DFT results

compound  theory  result
decomposition of surface-bound Ta(CO)₃ to surface-bound Ta(CO)₂ and CO on aluminum-terminated Al₃Ta(110)  rev-vdW-DF2  Ta-C distance in the transition state (breaking bond) 3.12 Å; magnitude of the transition state's imaginary frequency (rigid slab) 93 cm-1; net Bader charge on the adsorbate in the transition state -1.53 e; zero-point correction to the forward barrier -0.04 eV
decomposition of surface-bound Ta(CH₃)Cl to surface-bound TaCl and CH₃ on silicon-terminated TaSi₂(101̄2)  rev-vdW-DF2  Ta-C distance in the transition state (breaking bond) 3.59 Å; magnitude of the transition state's imaginary frequency (rigid slab) 71 cm-1; net Bader charge on the adsorbate in the transition state 0.12 e; zero-point correction to the forward barrier -0.02 eV
elementary reaction Ta(CH₃)₂(NH₂)Cl₂* + H* → Ta(CH₃)(NH₂)Cl₂* + CH₄* on ε-TaN(101̄1) with N termination  rev-vdW-DF2  Ta-C distance in the transition state (breaking bond) 2.35 Å; C-H distance in the transition state (forming bond) 1.54 Å; magnitude of the transition state's imaginary frequency (rigid slab) 1044 cm-1; net Bader charge on the adsorbate in the transition state -0.78 e; zero-point correction to the forward barrier -0.02 eV